Calculated properties

crystal; symmetry; system; theory; result
ordered InP0.5Sb0.5; P3m1; -; GGA-PBE; B_0 45 GPa
Pt8In2Te; P4/mmm; -1.5% biaxial strain in the (001) plane; GGA-PBEsol; "unit cell dimension a 3.952 Å; lattice parameter c 11.76 Å; theoretical density 17.34 g cm⁻³; nearest-neighbor distance averaged over all atoms 2.748 Å; shortest bond length from Pt to its first coordination sphere 2.693 Å; maximum first-shell Pt–neighbour separation r_max 2.843 Å"
SbSBr; -; sheet, on the lattice of NiSBr; DFT-LDA; WF 5.69 eV
c-sodium thioantimonate; -; under 2 GPa; GLLB-SC; conduction-band effective mass 1.03 m0